{"formula": "intermetallic CoPdNi4", "sg": "P2/m, monoclinic", "xc": "PBEsol+SOC", "magnetization M [Bohr magnetons per atom]": 0.8}
{"formula": "MgYCuAsP", "sg": "Cm, monoclinic", "xc": "PBEsol", "ΔEf [eV per atom]": -0.9}
{"formula": "YAlN2", "sg": "P3m1", "case": "+3% uniaxial strain along [1-100]", "xc": "HSE06", "calculated band gap [eV]": 2.9}
{"formula": "sodium lithium vanadium oxide (NaLi2VO4)", "sg": "I-42m, tetragonal", "xc": "MS2", "calculated smallest valence-to-conduction band gap at the same k-point [eV]": 4.205}
{"formula": "calcium magnesium arsenide (CaMg5As4)", "sg": "P-3m1, trigonal", "case": "-4.5% (10-10) biaxial strain, out-of-plane dimension fixed", "xc": "HSE12", "min. optical phonon freq. at Γ (imag. as negative) [cm^-1]": 77.35}
{"formula": "Li2SnGeTe4", "sg": "Fmm2, orthorhombic", "xc": "PET-OMat-S (machine-learned potential)", "G_Hill [GPa]": 8.85, "Young's modulus (Voigt–Reuss–Hill average) [GPa]": 22.58, "Hill-averaged Poisson ratio": 0.276, "polycrystalline longitudinal sound velocity [km s⁻¹]": 2.482, "transverse sound velocity vt of the polycrystalline aggregate [km s⁻¹]": 1.382, "elastic Debye temperature θD [K]": 144.2}
{"formula": "gold zinc aluminum telluride (AuZn2AlTe4)", "sg": "I-42m, tetragonal", "xc": "PET-OMat-S (machine-learned potential)", "average volume per atom [Å³ per atom]": 30}
{"formula": "Rb3PSe4", "sg": "I-43m, cubic", "xc": "BEEF-vdW", "min. optical phonon freq. at Γ (imag. as negative) [cm^-1]": 36.78}
{"formula": "potassium iridium sulfide (KIrS2)", "sg": "R3m, rhombohedral", "case": "uniaxial strain ∥ [0001]: +3%", "xc": "r2SCAN", "remark": "without LO-TO splitting", "highest phonon wavenumber at q = 0 (without LO–TO splitting) [cm^-1]": 344}
{"formula": "MgAl2O4 spinel", "sg": "Fd-3m, cubic", "case": "uniaxial strain ∥ [111]: -1.5%", "xc": "HSEsol", "calculated smallest valence-to-conduction band gap at the same k-point [eV]": 7.098}
{"formula": "Cu2CdSiSTeSe2", "sg": "Cm, monoclinic", "xc": "optB86b-vdW", "remark": "doubtful: it includes the strain energy of another functional's geometry", "ΔEf [eV per atom]": -0.3}
{"formula": "lanthanum tin antimonide (LaSn2Sb)", "sg": "P4/mmm, tetragonal", "xc": "MS-B86bl", "N(E) within ~0.2 eV of EF [states/eV per atom]": 0.574}
{"formula": "sodium scandium indium chloride (Na2ScInCl6)", "sg": "R3, rhombohedral", "xc": "PBEsol", "elastic stiffness c13 [GPa]": 15.49, "elastic stiffness c33 [GPa]": 27.59, "elastic stiffness c44 [GPa]": 8.72, "Hill-averaged Poisson ratio": 0.346, "polycrystalline longitudinal sound velocity [km s⁻¹]": 3.362, "transverse sound velocity vt of the polycrystalline aggregate [km s⁻¹]": 1.631}
{"formula": "CuIn3P2S2", "sg": "P-4m2", "xc": "r2SCAN", "average volume per atom [Å³ per atom]": 23}
{"formula": "intermetallic NbNi", "sg": "P21/m, monoclinic", "xc": "HSE06", "remark": "without LO-TO splitting", "highest phonon wavenumber at q = 0 (without LO–TO splitting) [cm^-1]": 259}
{"formula": "Cs2ZnCl4F", "sg": "P4/mmm, tetragonal", "xc": "r2SCAN", "N(E) within ~0.4 eV of EF [states/eV per atom]": 1.608, "largest normal-mode wavenumber at the simulation cell's Brillouin-zone center [cm^-1]": 235.8}